Simulation summary

the reaction Si3H8* → SiH3SiHSiH3* + H* on Si-terminated NbSi2(10-12) precovered with 16.3 F per nm², 1.53 nm² cell by harmonic transition-state theory on rev-vdW-DF2 (remark: this method missed its lab check on clean surfaces' barriers; the surface itself rearranges; the layer rearranges into a lower form than its reference; it may split as it lands; the layer has a lower arrangement that the search missed; counts from the reactant's rearranged layer; may include a further rebuilding of the surface) → log10 of the forward rate constant in s⁻¹ at 200 °C 2.0, log10 of the forward rate constant in s⁻¹ at 300 °C 3.8, log10 of the forward rate constant in s⁻¹ at 400 °C 5.1
initially bare Ir(100), after adsorbing 20.4 O per nm², reaction O(g) → O(surface), 1.18 nm² cell by RPBE//r²SCAN+rVV10 (remark: r2SCAN+rVV10 missed its lab check; a rebuilt layer, which a real surface needn't reach; r2SCAN+rVV10's magnetism here may be an artefact; this coverage is unstable against its neighbours, or a lower structure was missed) → mean reaction energy between zero coverage and this coverage -3.76 eV
a-InGaZnO4 (6.9 OH/nm²), band of the O-H stretch of OH bonded to Ga and In (one mode per cell) at the reacting site before the step O-SiH2(NEt2)* + H2O → O-SiH2(OH)* + HNEt2 (earlier: SiH2(NEt2)2 binds at O-H and loses NEt2 as HNEt2), 1.2 nm² cell by DFT (PBEsol) (remark: one small patch, and a learned potential made the glass) → mean bond length ⟨r⟩ of the stretching bonds 0.973 Å
antiparallel bilayer of Bi2Se3 in AbCaB CbAcB stacking, sites lettered from the bottom, anions in capitals by HSE06 on r²SCAN+rVV10 geometries (remark: not checked against measurements; rough at this method's coarser settings) → atom-averaged electrostatic potential of the upper layer minus that of the lower layer 3.4 mV
reaction Mo(PhEt)2* → Mo(cyclo[C(CHCH3)CHCHCHCHCH])(PhEt)* + H* on Mo(321) precovered with 5.4 CO per nm², 1.67 nm² cell, PhEt: ethylbenzene by RPBE//rev-vdW-DF2 (remark: an adsorbate's ring lies on the surface, and has nearly left its metal; the barrier may be too low, as DFT didn't follow the whole path) → reaction barrier measured from the adsorbed reactant 1.21 eV
interstitial H transport along the Σ5 (310)[001] symmetric tilt grain boundary of CsCl-prototype RuAl by r2SCAN meta-GGA (remark: not checked against measurements) → defect segregation energy with respect to bulk RuAl (negative = bound) -0.45 eV
hydroxyl-terminated α-Al2O3(0001) at a bridging OH coverage of 15.3 nm⁻², C atom (in a molecule with no bond to the surface; bonded to H, 2 C and Ru; one of 5 alike) of intact adsorbed (2,4-dimethylpentadienyl)(ethylcyclopentadienyl)ruthenium, coverage 0.73 per nm² by HSE06 ΔSCF on r²SCAN+rVV10 geometries (remark: not checked against measurements) → core-level C 1s binding-energy shift (relative to C bonded to H, 2 C and Ru in gaseous Ru(EtCp)(dmpd), a mean over 5 such atoms) -0.88 eV
a-SiO2 (4.1 OH/nm²), band of the O-H stretch of OH bonded to Si (one mode per cell) at the reacting site after the step O-H* + O-HfI3* → (O)2HfI2* + HI (earlier: HfI4 binds at O-H and loses I as HI), 1.5 nm² cell by rev-vdW-DF2 (remark: not checked against measurements; one small patch, and a learned potential made the glass; the product may have lower forms) → IR intensity per cell from the dynamic dipole normal to the surface 13 km/mol
initially bare tetragonal SrTiO3(001), SrO-ended, after replacing 0.8 O per nm² by 2 Cl each, 1.21 nm² cell by r²SCAN+rVV10 → initial-state mean Bader charge of the surface titanium atoms that go on to bond 1 added Cl 2.32 e, avg. Bader partial charge, surface Ti carrying 1 added Cl, after modification 2.27 e, avg. Ti-O back bond length, surface before modification, intact bonds, surface Ti with 1 added Cl 1.957 Å, mean d(Ti–O) of intact back bonds, post-modification, surface Ti with 1 added Cl 1.897 Å
gaseous Cr(C6H6), name: (benzene)chromium by r²SCAN-D4//ωB97X-D3(BJ) → spin-state electronic energy gap (quintet minus septet) 0.47 eV
monoclinic HfO2 (space group P2_1/c), tantalum substitutional on hafnium neighboring a carbon substitutional on oxygen, in its lowest form at each charge by r2SCAN meta-GGA (remark: the supercell may bias an open shell's anisotropy; not checked against measurements) → dE_f/dε_∥ ((001) biaxial strain, tension positive, charge state -2, EF = E_VBM) -89 meV/%, dE_f/dε (uniaxial stress ∥ [100], tensile ε > 0, q = -2, EF = E_VBM) -123 meV/%
amorphous InGaO_x (In/Ga = 1/5), O atom (bonded to 3 Ga; 2.65 Å from the defect) at an O vacancy holding two H (charge 0; as two H on metals; the missing O was bonded to 3 Ga; nearest metals Ga at 1.9 Å, Ga at 1.9 Å, Ga at 2.1 Å, Ga at 3.1 Å and Ga at 3.6 Å) by HSE06 on r²SCAN geometries (remark: such values missed their lab check; a learned potential made the glass) → ¹⁷O quadrupole coupling constant (C_Q) 5.76 MHz